Computed values

Crystal & Space group & Case & Theory & Energy relative to the unstrained cell [meV/atom] & Uniaxial stress, positive in tension [GPa] \\
\hline
ZrTiNb2N4 & C2/m & +2% uniaxial strain along [100] & MACE-MPA-0 (machine-learned potential) & 2.687 & 4.147 \\